Calculations on a (100) film of Ta4Cr (about 7 Å thick ({210} on the underlying cubic axes)) with PBEsol yield a lattice constant a of 3.156 Å, a lattice constant b of 7.214 Å, a mean distance to the nearest neighbour of 2.624 Å and a height between the outermost atoms of 6.236 Å. With r2SCAN, we obtain for Ni substituting for Pd (site 2 of 5) in MnPd11 in Immm (1 in 33) (remark: not the ground state) a lattice constant a of 3.906 Å, a lattice constant b of 7.811 Å, a lattice constant c of 11.66 Å, a mean distance from the doped site to its 12 nearest neighbours of 2.714 Å and a change in volume per atom of -0.709 %. With r2SCAN, we obtain for BaSrAg2Te2F2 in P4mm, #99 a lattice constant a of 4.438 Å and a lattice constant c of 9.722 Å. With HSE06, we obtain for CaGeO3 in C2/c, #15 a lattice constant a of 10.37 Å, a lattice constant b of 9.730 Å and a lattice constant c of 5.482 Å. Calculations on Ge substituting for Si in Hf3C2Si in P63/mmc (12.5% Ge) with r2SCAN yield a lattice constant a of 3.296 Å, a lattice constant c of 18.55 Å, a mean distance from the doped site to its 6 nearest neighbours of 2.823 Å and a change in volume per atom of 0.185 %. Calculations on Pd2Al in Pnma, #62 with PBEsol yield a lattice constant a of 5.382 Å, a lattice constant b of 4.062 Å and a lattice constant c of 7.762 Å. Calculations on Br substituting for I (site 1 of 2) in CoI3 in C2/m (1 in 24) with r²SCAN+rVV10 yield a lattice constant a of 6.638 Å, a lattice constant b of 11.45 Å, a lattice constant c of 6.792 Å, a mean distance from the doped site to its 2 nearest neighbours of 2.445 Å and a change in volume per atom of -0.551 %. Calculations on AgZn2GaO4 in Fmm2, #42 with HSE06 yield a lattice constant a of 6.853 Å, a lattice constant b of 6.854 Å, a lattice constant c of 8.701 Å, a density of 6.051 g/cm³, a mean distance to the nearest neighbour of 1.947 Å and a mean distance from Ga to its 4 nearest neighbours of 1.851 Å. With r2SCAN, we obtain for the point defect Sn_Si in Hf5Si3 in P6_3/mcm, #193 (1 in 18) a lattice constant a of 7.890 Å, a lattice constant c of 5.496 Å, a mean distance from the doped site to its 11 nearest neighbours of 2.960 Å and a change in volume per atom of 1.084 %. With r2SCAN, we obtain for Ag5BiTe6 in C2/m a lattice constant a of 7.310 Å, a lattice constant b of 12.59 Å and a lattice constant c of 7.328 Å. With r2SCAN, we obtain for Cd2Hg2Se3Te in P3m1, #156 a lattice constant a of 4.428 Å and a lattice constant c of 14.49 Å. Calculations on ZrTi4Fe5 in P4/mmm with r2SCAN yield a lattice constant a of 2.981 Å and a lattice constant c of 14.95 Å. Calculations on In4Ga3N7 in R3m, #160 with r2SCAN yield a lattice constant a of 3.377 Å and a lattice constant c of 58.49 Å. With r2SCAN, we obtain for Zr4CoPd in P4/mcc, #124 a lattice constant a of 6.492 Å, a lattice constant c of 5.471 Å, a density of 7.637 g/cm³, a mean distance to the nearest neighbour of 2.699 Å and a shortest distance between two atoms of 2.692 Å. With r2SCAN, we obtain for the point defect H_N in theta-TaN (25% H) a lattice constant a of 2.930 Å, a lattice constant c of 2.896 Å and a change in volume per atom of 0.550 %. With r2SCAN, we obtain for Ga3AlNP3 in P3m1, #156 a lattice constant a of 3.700 Å and a lattice constant c of 12.17 Å. Calculations on the point defect Cd_In (6-fold site) in InSe in Pmmn, #59 (1 in 12) with r2SCAN yield a lattice constant a of 4.080 Å, a lattice constant b of 14.95 Å, a lattice constant c of 5.542 Å, a mean distance from the doped site to its 6 nearest neighbours of 3.020 Å and a change in volume per atom of 0.411 %. With r2SCAN, we obtain for the point defect Be_Co in Heusler MnCo2Si in Fm-3m, #225 (1 in 16) a lattice constant a of 5.578 Å, a mean distance from the doped site to its 8 nearest neighbours of 2.402 Å and a change in volume per atom of -0.338 %. With PBEsol, we obtain for LaY2In3 in P4/mmm, #123 a lattice constant a of 3.745 Å, a lattice constant c of 11.46 Å, a density of 6.832 g/cm³, a mean distance to the nearest neighbour of 3.235 Å and a mean distance from La to its 14 nearest neighbours of 3.558 Å. Calculations on the point defect Bi_Nb in NbS in P3m1, #156 (1 in 18) with r2SCAN yield a lattice constant a of 3.329 Å, a lattice constant c of 3.356 Å, a mean distance from the doped site to its 6 nearest neighbours of 2.709 Å and a change in volume per atom of 3.072 %. With r2SCAN, we obtain for CsPd2F5 in C2/m, #12 a lattice constant a of 12.80 Å, a lattice constant b of 8.013 Å and a lattice constant c of 6.211 Å. With r2SCAN, we obtain for the point defect Ni_Zn (site 3 of 3) in Ca2Zn4AlGe3 in P-4m2, #115 (1 in 16) a lattice constant a of 4.135 Å, a lattice constant c of 10.89 Å, a mean distance from the doped site to its 5 nearest neighbours of 2.393 Å and a change in volume per atom of -1.406 %. Calculations on Sc6As2P3S in P-1, #2 with r2SCAN yield a lattice constant a of 3.784 Å, a lattice constant b of 7.581 Å and a lattice constant c of 8.464 Å. Calculations on Ta8Nb in I4/mmm, #139 with r2SCAN yield a lattice constant a of 9.915 Å and a lattice constant c of 3.306 Å.